Computed values

[DFT-r2SCAN] BaPt5Si2 (Immm): Ba-5d N(E_F) per eV per Ba atom = 0.45, Pt-5d N(E_F) per eV per Pt atom = 0.25, Si-3p N(E_F) per eV per Si atom = 0.36
[DFT-r2SCAN] Y2CuGe (P21/m): Y-4d N(E_F) per eV per Y atom = 0.75, Cu-3d N(E_F) per eV per Cu atom = 0.072, Ge-4s N(E_F) per eV per Ge atom = 0.010, Ge-4p N(E_F) per eV per Ge atom = 0.13
[DFT-r2SCAN] Y2Ni5Cu5 (Pmmm): Y-4d N(E_F) per eV per Y atom = 0.46, Ni-3d N(E_F) per eV per Ni atom = 0.72, Cu-3d N(E_F) per eV per Cu atom = 0.11
[DFT-r2SCAN] B2 FeCo (Pm-3m): Fe-3d N(E_F) per eV per Fe atom = 0.32, Co-3d N(E_F) per eV per Co atom = 0.13
[DFT-r2SCAN] HfNi4Al (F-43m): Hf-5d N(E_F) per eV per Hf atom = 0.33, Ni-3d N(E_F) per eV per Ni atom = 0.56, Al-3p N(E_F) per eV per Al atom = 0.46
[DFT-r2SCAN] ZrTiNi2Cu2Al2 (P-4m2): Zr-4d N(E_F) per eV per Zr atom = 0.76, Ti-3d N(E_F) per eV per Ti atom = 0.76, Ni-3d N(E_F) per eV per Ni atom = 0.46, Cu-3d N(E_F) per eV per Cu atom = 0.16, Al-3p N(E_F) per eV per Al atom = 0.26
[DFT-r2SCAN] Rh2VGe (Cmcm): Rh-4d N(E_F) per eV per Rh atom = 0.48, V-3d N(E_F) per eV per V atom = 1.20, Ge-4s N(E_F) per eV per Ge atom = 0.031, Ge-4p N(E_F) per eV per Ge atom = 0.16
[DFT-r2SCAN] Mg2Pd8Se (Immm): Pd-4d N(E_F) per eV per Pd atom = 0.28, Se-4p N(E_F) per eV per Se atom = 0.51
[DFT-r2SCAN] Ti3Fe8Ge (R3m): Ti-3d N(E_F) per eV per Ti atom = 0.52, Fe-3d N(E_F) per eV per Fe atom = 0.45, Ge-4s N(E_F) per eV per Ge atom = 0.026, Ge-4p N(E_F) per eV per Ge atom = 0.38
[DFT-r2SCAN] Zr3Ni6Si5 (Pmmn): Zr-4d N(E_F) per eV per Zr atom = 0.55, Ni-3d N(E_F) per eV per Ni atom = 0.54, Si-3p N(E_F) per eV per Si atom = 0.24
[DFT-r2SCAN] BaMgIn (Imm2): Ba-5d N(E_F) per eV per Ba atom = 0.70, In-5s N(E_F) per eV per In atom = 0.018, In-5p N(E_F) per eV per In atom = 0.60
[DFT-r2SCAN] Ti2NbPt (Ama2): Ti-3d N(E_F) per eV per Ti atom = 0.61, Nb-4d N(E_F) per eV per Nb atom = 0.63, Pt-5d N(E_F) per eV per Pt atom = 0.20
[r2SCAN+rVV10] Ba4Se2IBr (P2/m): Ba-5d N(E_F) per eV per Ba atom = 0.84, Se-4p N(E_F) per eV per Se atom = 0.037, I-5p N(E_F) per eV per I atom = 0.040, Br-4p N(E_F) per eV per Br atom = 0.041
[DFT-r2SCAN] MgPt2Al5 (Immm): Pt-5d N(E_F) per eV per Pt atom = 0.17, Al-3p N(E_F) per eV per Al atom = 0.30
[DFT-r2SCAN] SrCu2Al (R3m): Sr-4d N(E_F) per eV per Sr atom = 0.47, Cu-3d N(E_F) per eV per Cu atom = 0.10, Al-3p N(E_F) per eV per Al atom = 0.73
[DFT-r2SCAN] YSc3Pd2 (Pmc21): Y-4d N(E_F) per eV per Y atom = 1.20, Sc-3d N(E_F) per eV per Sc atom = 1.15, Pd-4d N(E_F) per eV per Pd atom = 0.12